plumbous iodide [#156], ultrathin sheet, 3-layer-thick film; LDA; ionization potential: 6.40 eV
Ca7Mg2SN5 [#1], well-separated dopants; MS1 (remark: doubtful: it includes the strain energy of another functional's geometry); interaction energy of the pair (negative for attraction): 0.107 eV
Ta-Mo-Ni-Al compound TaMoNiAl [#216], (110) face, 4.3 Å thick layer; PBEsol; work function: 4.47 eV
CaPtAl [Pnma]; r2SCAN; density of states within about 0.4 eV of the Fermi level: 0.481 states/eV per atom
Sr3AsBi(100) surface [#59], 7.2 Å thick layer; sX-LDA; ionization potential: 3.95 eV
Fe-Ru-Co-Ni compound FeRu4Co4Ni [#83]; PBEsol+SOC; density of states within about 0.4 eV of the Fermi level: 1.369 states/eV per atom; largest spin moment on one atom: 2.559 μB; largest orbital moment on one atom, in size: 0.060 μB
Lu-Ni-In compound Lu2Ni2In [#127]; HISS+SOC; calculated band gap: 0.00 eV
strontium boride(110) surface [#221], 8.9 Å thick layer; TPSS (remark: doubtful: it includes the strain energy of another functional's geometry); surface energy: 2.87 J/m²